Compound	Symmetry	Case	Method	Remark	Result
Ruddlesden-Popper Sr2TiO4	I4/mmm	+2% uniaxial strain along [100]	LDA	-	E_strain 3.762 meV per atom; tension-positive uniaxial stress 4.694 GPa
InAlN2	P3m1	-0.5% biaxial strain in the (0001) plane	PBEsol	-	E_strain 0.689 meV per atom; direction-averaged in-plane stress σip (positive for tension) -1.611 GPa
Sn₅Ge₃O₈	Imm2	+2.25% (001) biaxial strain, out-of-plane dimension fixed	rVV10	-	E_strain 9.347 meV per atom; direction-averaged in-plane stress σip (positive for tension) 3.614 GPa
In₂ZnCoLi₄	R3m	(10-10) in-plane biaxial strain of +1.6%	CHGNet 0.3.0 (machine-learned potential)	-	E_strain 1.352 meV per atom; direction-averaged in-plane stress σip (positive for tension) 0.874 GPa
B6N5P	Cm	-2.4% biaxial strain in the (001) plane	PBE	-	E_strain 19.64 meV per atom; direction-averaged in-plane stress σip (positive for tension) -19.47 GPa
TaRb₃O₈	I-42m	+1.2% [100] uniaxial strain	PET-MAD-S 1.6 (machine-learned potential)	-	E_strain 0.534 meV per atom; tension-positive uniaxial stress 0.843 GPa
Au₂Sc₃CsTe₆	C2/m	+1.5% strain along the [010] axis, no transverse cell relaxation	LDA	-	E_strain 1.150 meV per atom; tension-positive uniaxial stress 0.907 GPa
tetragonal zirconia	-	(110) in-plane biaxial strain of -0.75%	PET-OMAD-S (machine-learned potential)	-	E_strain 1.537 meV per atom; direction-averaged in-plane stress σip (positive for tension) -3.084 GPa
TiZrHf₂O₈	Cm	(010) in-plane biaxial strain of -3%	SevenNet-0 (machine-learned potential)	-	E_strain 25.92 meV per atom; direction-averaged in-plane stress σip (positive for tension) -10.53 GPa
Ga₅P₂As₃	R3m	+2.25% [11-20] uniaxial strain	GFN1-xTB (tight binding)	-	E_strain 3.075 meV per atom; tension-positive uniaxial stress 1.849 GPa
rhombohedral barium titanate	R3m	+1.6% (10-10) biaxial strain, out-of-plane dimension fixed	rigid-ion Morse (force field)	doubtful	E_strain 7.774 meV per atom; direction-averaged in-plane stress σip (positive for tension) 5.844 GPa
MgCaSrBaSi₂O₈	P3m1	-3% [0001] uniaxial strain	PET-OMAD-S (machine-learned potential)	-	E_strain 9.197 meV per atom; tension-positive uniaxial stress -8.095 GPa
W3MoC4	Amm2	+2.25% uniaxial strain along [100]	MACE-MPA-0 (machine-learned potential)	-	E_strain 9.304 meV per atom; tension-positive uniaxial stress 12.74 GPa
RbCsGe₂Cl₆	Pm	-0.8% [100] uniaxial strain	SevenNet-0 (machine-learned potential)	-	E_strain 0.080 meV per atom; tension-positive uniaxial stress -0.092 GPa
SnSi₁₁	P-4m2	+3% (001) biaxial strain, out-of-plane dimension fixed	PET-OMat-S (machine-learned potential)	-	E_strain 21.18 meV per atom; direction-averaged in-plane stress σip (positive for tension) 4.976 GPa
Ag3Zn3Sn2	Pmm2	+1.12% shear strain between [010] and [001]	PET-MAD-S 1.6 (machine-learned potential)	doubtful: it relaxed to a cell whose proportions differ from the given one's by over 8%	E_strain -0.041 meV per atom; σ_shear -0.052 GPa